adsorbate-free Rh(111), surface Rh atom (bonded to H and 9 Rh, and to Si of the adsorbate; 0.1 Å above the adsorbate-free surface's top heavy atom; one of 2 alike) beside reacted SiH2Cl2 (split into Cl2Si (on Rh) and 2 × H (on Rh)), coverage 1.01 per nm² by r2SCAN ΔSCF on r2SCAN+rVV10 geometries (remark: its lab check passed, but had no case like this; other products may be lower) -> Fermi-referenced Rh 3d5/2 XPS binding energy calibrated to a single measured peak 307.13 eV, Rh 3d5/2 core-level shift with respect to the substrate line -0.09 eV, Rh 3d5/2 initial-state shift vs. the substrate line -0.41 eV, Rh 3d5/2 XPS shift due to final-state effects, measured from the substrate's own peak 0.32 eV